Calculations on stannite Cu$_{2}$CdSnS$_{4}$ (No. 121) (+0.5% uniaxial strain along [110]) with PBEsol yield a strain energy of 0.134 meV/atom and a longitudinal stress in uniaxial tension (+) or compression (−) of 0.393 GPa.
With rigid-ion Morse (force field), we obtain for Li$_{2}$BaSiO$_{4}$ (No. 121) (+2% biaxial strain in the (100) plane) a strain energy of 3.278 meV/atom and a mean biaxial stress (tension positive) of 2.019 GPa.
With SevenNet-l3i5+D3(BJ) (machine-learned potential), we obtain for Ge$_{2}$S$_{3}$H$_{2}$ (No. 148) (+1.5% biaxial strain in the (0001) plane) (remark: doubtful: it relaxed to a cell whose proportions differ from the given one's by over 8%) a strain energy of 0.497 meV/atom and a mean biaxial stress (tension positive) of 0.247 GPa.
Calculations on CsCuAs (No. 12) (-1.5% biaxial strain in the (100) plane, other dimensions held) with r²SCAN+D3(BJ) (remark: doubtful: the k-mesh, or the interpolation on it, may be too coarse) yield a strain energy of 3.203 meV/atom and a mean biaxial stress (tension positive) of -1.089 GPa.
Calculations on TlSe-type InGaTe2 (I4/mcm) (+1% uniaxial strain along [100]) with MACE-MPA-0 (machine-learned potential) yield a strain energy of 0.219 meV/atom and a longitudinal stress in uniaxial tension (+) or compression (−) of 0.220 GPa.
With PET-OMat-S (machine-learned potential), we obtain for TaMnNiRh (No. 119) (+1.5% uniaxial strain along [001], other dimensions held) a strain energy of 2.636 meV/atom and a longitudinal stress in uniaxial tension (+) or compression (−) of 4.003 GPa.
With EAM (force field), we obtain for Au (No. 225) (+2.4% uniaxial strain along [110], other dimensions held) a strain energy of 6.131 meV/atom and a longitudinal stress in uniaxial tension (+) or compression (−) of 4.651 GPa.
With PET-OMAD-S (machine-learned potential), we obtain for K$_{2}$TaNbO$_{6}$ (No. 8) (+2% uniaxial strain along [001]) (remark: doubtful) a strain energy of 1.887 meV/atom and a longitudinal stress in uniaxial tension (+) or compression (−) of 2.106 GPa.